DFT results

| Compound | Space group | Case | Method | Remark | Result |
|---|---|---|---|---|---|
| Hf2Zr2Se7Te | No. 8 | -1% uniaxial strain along [001] | rVV10 | - | electronic density of states near the Fermi level (within about 0.4 eV) 0.178 states/eV per atom; energy relative to the unstrained structure 0.799 meV per atom; applied uniaxial stress (σ > 0 for tension) -0.930 GPa |
| Zr3Ta5Si8 | No. 6 | - | PET-MAD-S 1.6 (machine-learned potential) | - | K0 177 GPa |
| NaZnAsO4 | I-4 | - | DFT (PBEsol) | - | shear modulus (VRH average) 15.78 GPa; E_VRH 40.89 GPa; single-crystal elastic constant C11 69.86 GPa; single-crystal elastic constant C12 31.01 GPa; single-crystal elastic constant C13 30.57 GPa |
| InGa2NAsP | Pm | Pm order with 56% unlike pairs | DFT-LDA | doubtful: it includes the strain energy of another functional's geometry | ΔE relative to the Pm ordered structure (67% unlike pairs) -0.878 meV per atom |